Computed values

formula	space group	system	method	remark	result	measured
ULi2F8	P-1	nonmagnetic calculation	r2SCAN+rVV10	-	formation energy -3.38 eV/atom	-
MgRbSeBr	Pca21	-	r²SCAN	-	calculated band gap 2.78 eV	-
Cu4MgY	F-43m	-	PBE	-	bulk modulus 93 GPa	-
Co2MnTiH	Immm	transition: Curie	r2SCAN linear response	-	Curie-Weiss temperature by linear response 1147 K; magnon bandwidth by linear response 776 meV; spin-wave stiffness by linear response 509 meV Å²	-
PdAg2Br6	R-3	-	r2SCAN+rVV10	-	calculated band gap 0.54 eV	-
AlMn3TlO8	R-3m	-	r²SCAN	the magnetic order is undecided	largest atomic moment 2.55 μB; magnetisation 0.00 T; lead of parallel spins over the best other order 0.0 meV per magnetic atom	-
CuGaGeS4	I-4	-	r²SCAN	-	density 3.87 g/cm³; energy above competing phases -1 meV/atom; cohesive energy 3.78 eV/atom	CuGaGeS4 (tetragonal): density = 3.83 g/cm³ (directly measured density)
LiNaCO3	P-62m	-	r²SCAN	-	density 2.26 g/cm³; energy above competing phases 13 meV/atom; cohesive energy 5.07 eV/atom	-
BaCsI3	Pnma	-	r2SCAN+rVV10	-	calculated band gap 3.90 eV	-
UGe2	Cmcm	nonmagnetic calculation	r²SCAN	-	formation energy -0.11 eV/atom	UGe2 (Cmmm): formation enthalpy = -20.9 kcal/mol (298 K)
Hf2Br6Cl	C2	-	r2SCAN+rVV10	-	density 5.13 g/cm³; energy above competing phases 18 meV/atom; cohesive energy 4.22 eV/atom	-
PtMg	P213	-	r²SCAN	-	volume 16.0 Å³/atom	-
IrPSe	Pca21	-	HSE06+D3	-	volume 15.8 Å³/atom	-
U2YS2	R-3m	-	r²SCAN	-	volume 20.3 Å³/atom	-
InPtU	P63/mmc	-	PBE	-	volume 20.7 Å³/atom	-
PdMnLa2O6	P21/c	-	r2SCAN+U	-	density 7.02 g/cm³; energy above competing phases 49 meV/atom	-